First-principles data

PBE+D3 gives rock-salt EuS [Fm-3m] a longitudinal sound velocity of 4.23 km/s, a transverse sound speed c<sub>T</sub> of 2.59 km/s and a Debye temperature θ<sub>D</sub> of 288 K. When EuS (Fm-3m) is measured, the Debye temperature is 208 K (calorimetric, specific heat).

optB88-vdW predicts that hexagonal close-packed Lu has a longitudinal sound velocity of 3.03 km/s, a transverse sound speed c<sub>T</sub> of 1.81 km/s and a Debye temperature θ<sub>D</sub> of 196 K. Experiment gives Lu (P63/mmc) a longitudinal speed of sound of 2.765 km/s (293 K), a transverse speed of sound of 1.574 km/s (293 K) and a Debye temperature of 166 K (hcp, calorimetric).